| formula | case | functional | remark | result |
|---|---|---|---|---|
| solid Ca(C5Me5)2(C4H10O) (C4H10O has SMILES CCOCC) | molecular crystal, space group P212121, 4 formula units per primitive cell, hypothetical packing copied from the Sr analogue, an ordered model of a disordered crystal | r²SCAN+rVV10//rev-vdW-DF2 | the same calculation in rev-vdW-DF2 missed its lab check on differences between like compounds | electronic energy change on sublimation (no vibrational terms) 149.2 kJ/mol; molar enthalpy of sublimation at T = 298 K, taken as the electronic sublimation energy minus 2RT 144.3 kJ/mol |
| solid Zr(C11H19O4)2(NMe2)2 (C11H19O4 has SMILES CC(C)(C)OC(=O)C=C([O-])OC(C)(C)C) | molecular crystal, SG P-1, 4 f.u./primitive cell, hypothetical packing modeled on the Ti analog | PBE0-D4//rev-vdW-DF2 | the same calculation in rev-vdW-DF2 missed its lab check on differences between like compounds | electronic energy change on sublimation (no vibrational terms) 119.0 kJ/mol; molar enthalpy of sublimation at T = 298 K, taken as the electronic sublimation energy minus 2RT 114.0 kJ/mol; D4 London dispersion contribution to the sublimation energy (no vibrations) 141.9 kJ/mol |
| sublimation of crystalline BeCl<sub>2</sub> as intact molecules | framework solid, SG I41/acd, 16 f.u. per primitive cell | r²SCAN-D4//rev-vdW-DF2 | the same calculation in rev-vdW-DF2 missed its lab check on differences between like compounds | electronic energy change on sublimation (no vibrational terms) 132.7 kJ/mol; molar enthalpy of sublimation at T = 298 K 129.6 kJ/mol; D4 London dispersion contribution to the sublimation energy (no vibrations) 18.6 kJ/mol |
| solid Ti(C15H21N3Si)(NMe2)2 (C15H21N3Si has SMILES Cc1c(C)c(C)[c-]([Si](C)(C)[N-]c2ncccn2)c1C) | molecular crystal, SG P21/c, 8 f.u./primitive cell | rev-vdW-DF2 | this method missed its lab check on differences between like compounds; this functional's sublimation energies depend on the pseudopotentials | electronic energy change on sublimation (no vibrational terms) 136.6 kJ/mol; molar enthalpy of sublimation at T = 298 K, taken as the electronic sublimation energy minus 2RT 131.7 kJ/mol; rigid-molecule static sublimation energy (in-crystal molecular geometry) 146.8 kJ/mol; intramolecular energy change on going from the crystal conformation to the relaxed gas-phase conformation -10.1 kJ/mol |
| sublimation Ga2(C12H27O4Si)2(Me)4(s) → Ga2(C12H27O4Si)2(Me)4(g) (C12H27O4Si has SMILES CC(C)(C)O[Si]([O-])(OC(C)(C)C)OC(C)(C)C) | molecular crystal, space group Pnn2, 2 formula units per primitive cell, hypothetical packing copied from the Al analogue | r²SCAN-D4//rev-vdW-DF2 | the same calculation in rev-vdW-DF2 missed its lab check on differences between like compounds | electronic energy change on sublimation (no vibrational terms) 135.3 kJ/mol; molar enthalpy of sublimation at T = 298 K, taken as the electronic sublimation energy minus 2RT 130.4 kJ/mol; D4 London dispersion contribution to the sublimation energy (no vibrations) 108.7 kJ/mol |
| sublimation Zn4(C4H10NO)4(Me)4(s) → Zn4(C4H10NO)4(Me)4(g) (C4H10NO has SMILES CCN([O-])CC) | molecular crystal, SG P21/c, 4 f.u./primitive cell | r²SCAN+rVV10//rev-vdW-DF2 | the same calculation in rev-vdW-DF2 missed its lab check on differences between like compounds | electronic energy change on sublimation (no vibrational terms) 167.5 kJ/mol; molar enthalpy of sublimation at T = 298 K, taken as the electronic sublimation energy minus 2RT 162.5 kJ/mol |
| Os(CO)₄Cl₂ crystal | molecular solid crystallizing in C2/c, primitive cell containing 2 formula units | PBE0-D4//rev-vdW-DF2 | the same calculation in rev-vdW-DF2 missed its lab check on differences between like compounds | electronic energy change on sublimation (no vibrational terms) 100.7 kJ/mol; molar enthalpy of sublimation at T = 298 K 95.5 kJ/mol; D4 London dispersion contribution to the sublimation energy (no vibrations) 84.2 kJ/mol |
| solid Ti(C5H4tBu)(C5H7N2)Cl2 (C5H7N2 has SMILES Cc1cc(C)[n-]n1) | molecular crystal, SG P-1, 2 f.u./primitive cell | PBE0-D4//rev-vdW-DF2 | the same calculation in rev-vdW-DF2 missed its lab check on differences between like compounds | electronic energy change on sublimation (no vibrational terms) 115.7 kJ/mol; molar enthalpy of sublimation at T = 298 K 110.4 kJ/mol; D4 London dispersion contribution to the sublimation energy (no vibrations) 115.4 kJ/mol |
| solid Ru(C10H16)(cod) (C10H16 has SMILES C=C[CH-]CCC(C)=C([CH2-])C) | molecular crystal, space group Pbca, 8 formula units per primitive cell | r²SCAN+rVV10//rev-vdW-DF2 | the same calculation in rev-vdW-DF2 missed its lab check on differences between like compounds | electronic energy change on sublimation (no vibrational terms) 124.9 kJ/mol; molar enthalpy of sublimation at T = 298 K, taken as the electronic sublimation energy minus 2RT 120.0 kJ/mol |
| solid C18H54AsN3Si6 (SMILES C[Si](C)(C)N([As](N([Si](C)(C)C)[Si](C)(C)C)N([Si](C)(C)C)[Si](C)(C)C)[Si](C)(C)C) | molecular crystal, P21/c, Z = 4 (primitive cell), ordered model of the disordered structure | PBE0-D4//rev-vdW-DF2 | the same calculation in rev-vdW-DF2 missed its lab check on differences between like compounds | electronic energy change on sublimation (no vibrational terms) 114.8 kJ/mol; molar enthalpy of sublimation at T = 298 K, taken as the electronic sublimation energy minus 2RT 109.8 kJ/mol; D4 London dispersion contribution to the sublimation energy (no vibrations) 139.5 kJ/mol |
| solid Al(C5H15N2Si)3 (C5H15N2Si has SMILES CN(C)[N-][Si](C)(C)C) | molecular crystal, SG P-1, 4 f.u./primitive cell, hypothetical packing modeled on the In analog | r²SCAN-D4//rev-vdW-DF2 | the same calculation in rev-vdW-DF2 missed its lab check on differences between like compounds | electronic energy change on sublimation (no vibrational terms) 114.7 kJ/mol; molar enthalpy of sublimation at T = 298 K, taken as the electronic sublimation energy minus 2RT 109.8 kJ/mol; D4 London dispersion contribution to the sublimation energy (no vibrations) 83.3 kJ/mol |
| solid W(C12H21N2)2(NtBu)O (C12H21N2 has SMILES Cc1c(C(C)(C)C)n[n-]c1C(C)(C)C) | molecular crystal, SG P-1, 4 f.u./primitive cell, hypothetical packing modeled on the Mo analog | rev-vdW-DF2 | this method missed its lab check on differences between like compounds; this functional's sublimation energies depend on the pseudopotentials | electronic energy change on sublimation (no vibrational terms) 165.2 kJ/mol; molar enthalpy of sublimation at T = 298 K, taken as the electronic sublimation energy minus 2RT 160.2 kJ/mol; rigid-molecule static sublimation energy (in-crystal molecular geometry) 174.9 kJ/mol; intramolecular energy change on going from the crystal conformation to the relaxed gas-phase conformation -9.8 kJ/mol |